| compound | system | functional | remark | work function change upon coating [eV] |
|---|---|---|---|---|
| bare Ir(111) | ordered monolayer of the carboxylic acid C9H18O2 (R-COOH → RCOO* + ½ H2, R = octyl), 5.24 molecules per nm², 1 per cell | rev-vdW-DF2 | this kind of calculation missed its lab check; such changes were mostly too negative | -2.29 |